Calculations on Sr<sub>2</sub>ZnS<sub>3</sub> (strontium zinc sulfide) (space group Pnma, no. 62) with r2SCAN meta-GGA yield an elongation of the equilibrium shape of 1.03, a flatness of the equilibrium shape of 1.05, a share of the equilibrium shape on its main form of face of 34 %, a mean surface energy of the equilibrium shape of 0.557 J/m², a formation energy of a 5 nm particle of -1.825 eV per atom and a sphericity of the equilibrium shape of 0.91.

Calculations on Al2GeTe (space group I-42d) with r²SCAN+rVV10 yield an elongation of the equilibrium shape of 1.07, a flatness of the equilibrium shape of 1, a share of the equilibrium shape on its main form of face of 41 %, a mean surface energy of the equilibrium shape of 0.84 J/m², a formation energy of a 5 nm particle of -0.074 eV per atom and a sphericity of the equilibrium shape of 0.95.